| crystal | symmetry | case | method | remark | result |
|---|---|---|---|---|---|
| tetragonal ZrNbSn | I4/mmm | point defect Si_Sn, sublattice concentration 1/10 | r2SCAN meta-GGA | - | N(E) within ~0.4 eV of EF 0.560 states/eV per atom |
| MgIr2In | Fm-3m | - | HSEsol | - | N(E) within ~0.4 eV of EF 0.235 states/eV per atom |
| rhombohedral In₃Te₄ | R3̄m | point defect Ge_In (site 1 of 2), sublattice concentration 1/12 | r²SCAN+SOC | - | N(E) within ~0.4 eV of EF 0.226 states/eV per atom |
| tetragonal Pt₅AgSi | P4/mmm | point defect V_Pt⁰ (11-fold site), cell size N_atoms = 28 | r2SCAN meta-GGA | - | N(E) within ~0.4 eV of EF 0.672 states/eV per atom |
| Zr3RuRh2 | P4/mmm | neutral Zr vacancy (next to 8 Rh), 24-atom cell | HSE06 hybrid DFT | - | N(E) within ~0.4 eV of EF 0.533 states/eV per atom |
| tetragonal CaPt₂O₄ | P4₂/mmc | point defect Pt_Ca⁰, cell size N_atoms = 28 | r2SCAN meta-GGA | - | N(E) within ~0.4 eV of EF 0.529 states/eV per atom |
| monoclinic Sc₅GeS₅ | C2/m | point defect Cl_S (site 2 of 3), sublattice concentration 1/20 | BEEF-vdW | - | N(E) within ~0.4 eV of EF 0.270 states/eV per atom |
| tetragonal Fe₄Pt₃Pd | P4/mmm | point defect V_Fe⁰, cell size N_atoms = 32 | r2SCAN meta-GGA | - | N(E) within ~0.4 eV of EF 0.619 states/eV per atom; spin polarization P close to the Fermi level -51.79 %; total spin magnetic moment of the cell 52.77 Bohr magnetons; max. atomic spin moment ms 3.281 Bohr magnetons |
| rhombohedral Ag₂CuAl₂ | R3̄m | point defect Al_Ag⁰, cell size N_atoms = 35 | HSE06 hybrid DFT | - | N(E) within ~0.4 eV of EF 0.254 states/eV per atom |
| La2FeGa10 | Fmmm | Si substituting for Ga (site 2 of 4), 1 in 20 | r2SCAN meta-GGA | not the ground state | N(E) within ~0.4 eV of EF 0.305 states/eV per atom; spin polarization P close to the Fermi level -20.30 %; total spin magnetic moment of the cell 3.977 Bohr magnetons; max. atomic spin moment ms 2.258 Bohr magnetons |
| tetragonal La₂PdZnAs₂O₂ | P4̄m2 | - | r2SCAN meta-GGA | - | N(E) within ~0.4 eV of EF 0.377 states/eV per atom |
| tetragonal ScRhCu₂ | P4/mmm | point defect V_Rh⁰, cell size N_atoms = 32 | HSE06 hybrid DFT | - | N(E) within ~0.4 eV of EF 0.257 states/eV per atom |
| cubic Hf₃ZrN | Pm3̄m | point defect P_N, sublattice concentration 1/8 | optB88-vdW | - | N(E) within ~0.4 eV of EF 0.817 states/eV per atom |
| rhombohedral Sb | R-3m | Pt substituting for Sb, 1 in 32 | DFT (PBEsol) | - | N(E) within ~0.4 eV of EF 0.382 states/eV per atom |
| cubic MgFeIr₂ | Fm3̄m | - | MS-PBEl | - | N(E) within ~0.4 eV of EF 0.525 states/eV per atom; spin polarization P close to the Fermi level 60.05 %; max. atomic spin moment ms 3.289 Bohr magnetons |
| orthorhombic VSnS₄ | Pmn2₁ | - | rVV10 | - | N(E) within ~0.4 eV of EF 0.477 states/eV per atom; spin polarization P close to the Fermi level 50.87 %; max. atomic spin moment ms 0.752 Bohr magnetons |